First-principles data

We ran r²SCAN on Mo diffusing interstitially in NbN (niobium nitride) in No. 187 (remark: not checked against measurements) and found that its energy barrier for migration parallel to [001] is 1.68 eV, its barrier to long-range 3D migration is 1.94 eV and its dissolution energy of Mo at the rate-limiting saddle point (reference: bulk molybdenum) is 13.70 eV.
We ran LAK on r2SCAN geometries on an O atom (bonded to 2 Ga and 2 Zn; 3.70 Å from the defect) at interstitial H (charge +1; as a hydroxyl; nearest metals In at 2.3 Å, Zn at 2.4 Å, Zn at 2.4 Å, Ga at 2.7 Å and In at 2.8 Å) in a-InGaZnO₄ obtained at a quenching rate of 3 K ps⁻¹ (remark: such values missed their lab check; a learned potential made the glass; includes a lasting rearrangement of the glass) and found that its ¹⁷O quadrupole coupling C_Q (eQV_zz/h) is 5.77 MHz.
When loss of one Br atom from adsorbed TiBr₃ to the surface, forming TiBr₂* and Br*, on Al-terminated Al₃Ti(110) is calculated with harmonic transition-state theory on r2SCAN+rVV10//rev-vdW-DF2 (remark: the same calculation in rev-vdW-DF2 missed its lab check on barriers; no saddle was found on the path), the lg(k_rev/s⁻¹) at 300 °C, site-normalised, unit coverages is 12.6.
We ran r2SCAN + T-matrix and Boltzmann transport on W on Ge's site in zinc-blende GeSi in F-43m (ordered model, neutral, 2 unpaired electrons, 1e20 defects/cm³, 300 K, relaxation-time approximation) (remark: this method missed its lab check; leaves out scattering by the defect's spin or reorientation; the real, disordered material conducts heat much less well) and found that its vibrational frequency below which modes carry 50% of the phonon heat flux is 1.4 THz and its phonon mean free path at 50% cumulative thermal conductivity is 490 nm.
When the product complex of the gas-phase ligand exchange In(CH3)3 + SiH2Cl2 → In(CH3)2Cl + SiH2ClCH3 (singlet) is calculated with PBE0-D3(BJ)//ωB97X-D3(BJ) (remark: not checked against measurements), the enthalpy relative to the separated reactants at 298 K is -112.4 kJ/mol.
We ran LAK on r2SCAN geometries on an O atom (bonded to 1 In and 3 Zn; 3.03 Å from the defect) at an O vacancy holding one H (charge -1; as H on metal; the missing O was bonded to 3 In; nearest metals In at 2.1 Å, In at 2.1 Å, In at 2.3 Å, In at 3.5 Å and Zn at 3.5 Å) in amorphous indium-zinc oxide (1:5 In:Zn) (remark: such values missed their lab check; a learned potential made the glass; it may ionize in a larger cell; metals trap two of the electrons, and in HSE06 such forms are almost never as stable as charge +1; the sign means little, as η is near 1) and found that its ¹⁷O quadrupole coupling C_Q (eQV_zz/h) is -1.35 MHz.
We ran r²SCAN on an O atom (bonded to 2 In and 1 Ga; 2.95 Å from the defect) at an O vacancy holding one H (charge +1; as H on metal; the missing O was bonded to 3 In and 1 Ga; nearest metals In at 2.1 Å, In at 2.4 Å, In at 2.5 Å, Ga at 3.2 Å and Ga at 3.4 Å) in amorphous In-Ga oxide (In:Ga = 3:1) (remark: not checked against measurements; a learned potential made the glass; includes a lasting rearrangement of the glass; without the cell's charged background, about 0.2 eV higher per unit of positive charge; with the core hole its sign may differ) and found that its ΔEB(O 1s, initial state) with respect to the pristine-film O average is -0.07 eV and its O 1s binding energy shift in the initial-state approximation, relative to the same atom without the defect is 0.10 eV.
We ran r²SCAN on B-substituted 4H-SiC (P63mc, 2.08% of Si atoms replaced, dopant density 1.0×10²¹ cm⁻³) (periodic array of neutral dopants, site beside 4 C (hexagonal), at the undoped r2SCAN lattice, a competing form, moved to the site beside 4 C (quasi-cubic), site symmetry 3m) (remark: not checked against measurements) and found that its energy above the ground-state defect configuration with 3m site symmetry is 0.03 eV, its mean nearest-neighbour distance of boron is 1.763 angstrom, its shortest nearest-neighbour bond length at the boron atom is 1.756 angstrom, its largest first-shell B–neighbor separation is 1.765 angstrom and its B off-center displacement is 0.02 angstrom.
We ran harmonic transition-state theory on RPBE//rev-vdW-DF2 on loss of one N atom from adsorbed CHC(CH)N to the surface, forming CHCCH* and N*, on Si-terminated CoSi₂(111) (remark: the surface itself rearranges; a much lower path may exist) and found that its log10 kf(200 °C) in s⁻¹ is -5.3, its log10 kf(300 °C) in s⁻¹ is -1.9, its log10 kf(400 °C) in s⁻¹ is 0.4 and its lg(k_rev/s⁻¹) at 300 °C, site-normalised, unit coverages is 7.1.
We ran rev-vdW-DF2 on COOH_ads on copper (111) and found that its adsorbate net charge from Bader charge analysis is -0.44 e, its work function shift on adsorption at 1 adsorbate per 0.9 nm² is -0.40 eV and its wavenumber of the stiffest harmonic adsorbate mode is 3445 cm⁻¹.
We ran r²SCAN on an In atom (bonded to 6 O; to 5 O without the defect; 2.60 Å from the defect) at interstitial H (charge -1; as a hydroxyl; nearest metals In at 2.6 Å, In at 2.6 Å, Ga at 2.7 Å, Zn at 2.8 Å and In at 3.1 Å) in In-Ga-Zn oxide (amorphous, 3:1:2 metal atomic ratio) (remark: not checked against measurements; a learned potential made the glass; it may ionize in a larger cell; metals trap two of the electrons, and in HSE06 such forms are almost never as stable as charge +1; without the cell's charged background, about 0.2 eV higher per unit of positive charge; with the core hole its sign may differ) and found that its ΔEB(In 1s, initial state) with respect to the pristine-film In average is -0.43 eV and its In 1s binding energy shift in the initial-state approximation, relative to the same atom without the defect is -0.24 eV.
We ran scalar-relativistic PBE0 on the silver–iridium neutral-atom pair in isolation (ΔE = E_pair − ΣE_atom, lowest electronic state identified) (remark: not checked against measurements) and found that its potential energy of interaction with the atoms 0.4 Å apart is 8054.6 eV, its potential energy of interaction with the atoms 0.45 Å apart is 5577.7 eV, its potential energy of interaction with the atoms 0.5 Å apart is 3973.4 eV, its potential energy of interaction with the atoms 0.6 Å apart is 2169.4 eV, its potential energy of interaction with the atoms 0.7 Å apart is 1243.3 eV and its potential energy of interaction with the atoms 0.8 Å apart is 724.5 eV.
When the intrinsic stacking fault on (111) in Ag (silver) in No. 225 (2% in-plane biaxial tension (strain)) is calculated with r²SCAN (remark: not checked against measurements), the planar fault energy is 23.8 mJ/m².
We ran rev-vdW-DF2 on CH₃NH₂_ads on ruthenium (101̄1) and found that its vibrational zero-point energy change accompanying adsorption is 0.08 eV, its adsorbate net charge from Bader charge analysis is 0.13 e, its work function shift on adsorption at 1 adsorbate per 0.93 nm² is -1.08 eV and its wavenumber of the stiffest harmonic adsorbate mode is 3402 cm⁻¹.
We ran ωB97M-V/SMD//B3LYP-D4 with no outer waters on the aqueous species C₆H₅N₃ (singlet, protonated at ring N; ligand, in any protonation state: benzotriazole) and found that its charge of the most negative donor atom in the intrinsic atomic orbital basis is -0.27 e and its maximum hydrogen IAO charge is 0.377 e.
We ran r2SCAN+rVV10 on regular Si–O bond near the interface between amorphous SiO₂ and amorphous La₂O₃ on top of it (2.7 Å into the amorphous SiO2 from interface 1, total charge 0, reaction: Si-O + H2 → Si-H + H-O) (remark: one path at one site in one model; may include a change elsewhere in the stack; not checked against measurements) and found that its energy change from the isolated neutral site and gaseous H₂ to the initial state is 0.35 eV, its energy of the transition state with respect to the neutral site plus free H₂ is 2.22 eV and its FS energy referenced to the separated reactants, neutral site and gas-phase H₂ is 0.48 eV.
When an O atom (bonded to 1 Si at 1.61 Å, 1 Zr at 2.07 Å and 1 Hf at 2.46 Å; 0.5 Å from the defect's centre; 0.1 Å into the orthorhombic Hf0.5Zr0.5O2 from the interface) at an O vacancy (charge +2; 0.3 Å into the orthorhombic Hf0.5Zr0.5O2 from the interface) in a stack of o-phase Hf₀.₅Zr₀.₅O₂(100) on an amorphous SiO₂ layer is calculated with PBEsol ΔSCF on HSE06 geometries (remark: atoms' shifts narrowly missed their lab check; one small model of the interface; the alloy is an ordered stand-in; includes a wider rearrangement of the stack; atoms move off their sites; the defect has rebonded away from its first site; not converged with the cell's size), the core-level O 1s binding-energy shift (relative to the mean line inside the orthorhombic Hf0.5Zr0.5O2 without the defect) is 1.52 eV and the initial-state part of the O 1s shift (relative to the mean line inside the orthorhombic Hf0.5Zr0.5O2 without the defect) is 0.83 eV.
We ran r2SCAN+rVV10 on silicon-doped rocksalt AlN, dopant site fraction 18.8%, compensating cation-vacancy site fraction 6.25% (relaxed lattice parameters and positions (zero stress), one Al₃₆Si₉N₄₈ SQS, no configurational averaging) (remark: not checked against measurements) and found that its a-axis length is 4.005 angstrom.
We ran DD-RSH-CAM on a C interstitial defect in Si (silicon) (remark: a charge may not be stable; a lower state may be missing; this method missed its lab check) and found that its lowest stable defect charge state is -1 e.
When Cl at the coincidence interface of Rh(111) with cubic (3C) SiC(111) terminated by Si (Γ = 1/0.75 atoms/nm², 4:3 interface supercell, twisted by 30°, SiC lattice strained 0.7% and 0.7%) is calculated with RPBE (remark: the same calculation in r2SCAN missed its lab check; an idealized interface, with no sites tried inside the SiC; the conductor would break within itself first), the change in Griffith work of interfacial separation per solute atom (Rice-Wang, negative if embrittling), solute on the rhodium fracture surface is -3.67 eV.
We ran r2SCAN+rVV10 on polar orthorhombic (Pca21) Hf₀.₅Zr₀.₅O₂ with Ca on 3.12% of the cation sites and compensating vacancies on 1.56% of the O sites ((001) film, εxx = εyy = +3%, single SQS cell (Zr₁₆Hf₁₅CaO₆₃)) and found that its V/N_cation is 35.15 Å^3, its average polar anion displacement relative to the fluorite structure is 0.234 angstrom and its half the trace of the in-plane stress tensor (tensile positive) is 11.0 GPa.
We ran HSE on TiReSi in P-62m (r2SCAN structure) and found that its ⟨vF⟩ is 4.71 ×10⁵ m/s.
We ran RPBE//r2SCAN+rVV10 on the initially clean α-Al₂O₃(0001) surface with 5.1 O atoms per nm² each replaced by 2 F (cell area 1.37 nm²) and found that its vacuum potential energy step change from the unmodified surface, relative to the deep-slab potential is 1.70 eV.
When Re on V(100) in pseudomorphic registry is calculated with GGA-PBEsol (remark: the same calculation in r2SCAN+rVV10 missed its lab check on wetting), the ΔE per atom for adding monolayer 1 from unstrained bulk metal (< 0 for wetting) is 0.15 eV, the ΔEf (ML 2) per atom vs. unstrained bulk metal is 0.03 eV, the ΔEf (ML 3) per atom vs. unstrained bulk metal is 0.21 eV, the γ(1 ML/substrate) − γ(bare substrate), with μ_metal = E_bulk is 0.28 J/m2, the monolayer binding energy per adatom, relative to atoms in vacuum, for the first ML (> 0 if bound) is 8.63 eV and the energy per atom to bury the first monolayer beneath the top substrate layer is -0.72 eV.
We ran r2SCAN+rVV10 on zinc blende AlN with Dy on 4.17% of the cation sites (stress-free, one quasi-random Al46Dy2N48 cell) and found that its V/N_cation is 21.33 Å^3.
We ran B2GP-PLYP-D3(BJ)//ωB97X-D3(BJ) on the gas-phase dissociative ionization e⁻ + MoH2F3 → MoH2F2 + F⁺ + 2 e⁻ (remark: not checked against measurements; a ground state's spin is unsure) and found that its thermochemical threshold Eth(0 K) is 21.71 eV.
When a single Rh adatom on Rh(111) under 1.5% of biaxial compression is calculated with transition-state theory on PBEsol (remark: not checked against measurements), the single-path hopping rate in the most favorable direction at 25 °C is 4.5e+09 s⁻¹, the single-path hopping rate in the most favorable direction at 100 °C is 1.5e+10 s⁻¹ and the single-path hopping rate in the most favorable direction at 250 °C is 6.1e+10 s⁻¹.
When a SnSe₂ monolayer on a polar CuInP₂Se₆ monolayer (√3×√3 supercell stacked on 1×1 with a 30° rotation, lattice mismatch taken up by the polar layer, whose dipole points towards the SnSe₂ on its side with Cu) is calculated with rev-vdW-DF2 (remark: not checked against measurements), the conduction band offset ΔEc (SnSe₂ minus polar layer) is -0.066 eV and the conduction-band minimum (CBM) energy of SnSe₂, with the vacuum level below the polar layer set to zero is -5.492 eV.
We ran r²SCAN on Ga-site-doped GaAs (F-43m) with 8.1×10²⁰ Si atoms per cm³ (3.7% of that sublattice) (periodic neutral impurities, r2SCAN lattice of the undoped host) (remark: not checked against measurements; rough, as the carriers share unlike valleys) and found that its calculated strain-induced band-gap shift (dopant lattice strain only) is -0.029 eV.
When atomic O on the Pd(100) surface (1.6 O atoms/nm², most stable site) is calculated with BEEF-vdW on rescaled rev-vdW-DF2 geometries (remark: the same calculation in rev-vdW-DF2 missed its lab check on pure metals), the adsorption energy Ead of oxygen with μ_O = E(H₂O) − E(H₂) (gas-phase molecules, Ead < 0 exothermic) is 1.27 eV.
When gaseous ScF⁻ (doublet, anion of: scandium monofluoride) is calculated with ωB97X-D3(BJ), the Hirshfeld charge of the scandium atom is -0.59 e, the Hirshfeld charge of the fluorine atom is -0.41 e, the Hirshfeld Nα − Nβ for the Sc atom is 1.00 and the Hirshfeld Nα − Nβ for the F atom is 0.00.
When Mg on Ga's site next to interstitial H in wurtzite GaN in P63mc (charge 0, atom: Mg with 4 N at 2.02 to 2.16 Å, part of the defect) is calculated with HSE06 ΔSCF on r2SCAN geometries (remark: such values missed their lab check, which had only other elements; the frozen core may make Mg's shifts 10 to 20% too large), the Mg 2p core-level binding energy shift relative to substitutional Mg on the Ga site in charge state -1 is 1.26 eV.